Au3AgIn5 [I-4m2] by WC -> electronic DOS in a window of about ±0.2 eV centered on the Fermi energy 0.336 states/eV per atom